DFT results

1. As1 Se1 Sn1, freestanding sheet, same cell size and shape as GeAsSe: r2SCAN+rVV10 conduction band minimum below the vacuum level 3.60 eV